Computed values

We ran r²SCAN on H at an interstitial site in a-InGaZnO₄ (Zn–H–Zn bridge in charge state -1, bonds of 1.61 and 1.77 Å, min. H···O separation 2.41 Å) (remark: a learned potential made the glass; this method's wavenumbers just missed their lab check) and found that its top harmonic frequency among the H vibrations is 1702 cm-1 and its Bader net charge on hydrogen is -0.45 e.